Simulation summary

formula; symmetry; case; theory; remark; result
La7Pt3; P63mc; r2SCAN structure; HSE06 + Boltzmann transport with a constant relaxation time; "the same calculation in r2SCAN missed its lab check on Hall coefficients for a constant mean free path; the mean Hall coefficient's sign depends on the scattering that is assumed"; "ordinary RH (B ∥ a, B → 0, 295 K) 10.8 ×10⁻¹⁰ m³/C; RH (ordinary, B → 0, B ∥ c, T = 295 K, negative if electron-like) -15.5 ×10⁻¹⁰ m³/C; ordinary Hall effect (OHE) coefficient averaged over orientations at 295 K (weak field, negative for electrons) 2.02 ×10⁻¹⁰ m³/C"
PtSbS; #198; at the r2SCAN equilibrium geometry; r²SCAN + Boltzmann transport with a constant relaxation time; "this method missed its lab check on Hall coefficients for a constant mean free path; the mean Hall coefficient's sign depends on the scattering that is assumed"; ordinary RH (295 K, B → 0) -9.61 ×10⁻¹⁰ m³/C